Simulation summary

Zr<sub>3</sub>TlS (Cmcm) was studied in r²SCAN, where its net spin moment equals 0.00 μB/atom.

Within rev-vdW-DF2, Li<sub>2</sub>SrPbO<sub>4</sub> (I-42m) is found to have a net spin moment of 0.00 μB/atom.

Ca2F8NaPr (I4/mmm) was studied in r2SCAN+rVV10 (remark: 4f moments left out), where its net spin moment equals 0.00 μB/atom.

Within r2SCAN+rVV10, RhTh<sub>3</sub>Te<sub>2</sub> (C2/m) is found to have a net spin moment of 0.00 μB/atom.

Within revTPSS, Pd<sub>5</sub>CuIn<sub>2</sub> (Pbam) is found to have a net spin moment of 0.00 μB/atom.

Within r2SCAN+rVV10, PdSbTe (P213) is found to have a net spin moment of 0.00 μB/atom.

Within r2SCAN+U, Sr2CaCu6(BO3)6 (C2) is found to have a net spin moment of 0.00 μB/atom.

natisite-type Li<sub>2</sub>TiGeO<sub>5</sub> was studied in r²SCAN, where its net spin moment equals 0.00 μB/atom.

MoNi<sub>8</sub> (I4/mmm) was studied in r²SCAN, where its net spin moment equals 0.19 μB/atom.

Within HSE, TlY<sub>2</sub>CuSe<sub>4</sub> (Cmcm) is found to have a net spin moment of 0.00 μB/atom.

Within r2SCAN+U, HfVBr<sub>6</sub> (R3) (remark: the magnetic order is undecided) is found to have a net spin moment of 0.38 μB/atom.

Within r²SCAN, W<sub>2</sub>N (P6<sub>3</sub>/mmc) is found to have a net spin moment of 0.00 μB/atom.

Within r2SCAN+rVV10, Zn<sub>3</sub>Al<sub>2</sub>Se<sub>6</sub> (R3) is found to have a net spin moment of 0.00 μB/atom.

Within r2SCAN+rVV10, La4ThBi5 (I4/m) is found to have a net spin moment of 0.00 μB/atom.

LaNi<sub>5</sub>In (P6<sub>3</sub>/mmc) was studied in r²SCAN (remark: the magnetic order is undecided), where its net spin moment equals 0.20 μB/atom.

Pt<sub>2</sub>SnBi<sub>3</sub> (P2<sub>1</sub>) was studied in r2SCAN+rVV10, where its net spin moment equals 0.00 μB/atom.

Within HSE, Cs2K2Cd3O5 (P-1) is found to have a net spin moment of 0.00 μB/atom.

BeAl<sub>2</sub>SiN<sub>4</sub> (Pmn2<sub>1</sub>) was studied in r²SCAN, where its net spin moment equals 0.00 μB/atom.

Within HSE06+D3, SnSb<sub>2</sub>Te<sub>4</sub> (R-3m) is found to have a net spin moment of 0.00 μB/atom.

Ge<sub>2</sub>Te<sub>3</sub> (C2/m) was studied in rev-vdW-DF2, where its net spin moment equals 0.00 μB/atom.

Within r2SCAN+rVV10, Ni7SbAs2 (I4/mmm) is found to have a net spin moment of 0.00 μB/atom.

Within r²SCAN, Mn<sub>2</sub>Fe<sub>5</sub>Al (P4/mmm) is found to have a net spin moment of 1.36 μB/atom.

Tc5Si3 (I4/mcm) was studied in r²SCAN, where its net spin moment equals 0.00 μB/atom.

Within r2SCAN+D4, PtRhTe<sub>3</sub> (R-3m) is found to have a net spin moment of 0.00 μB/atom.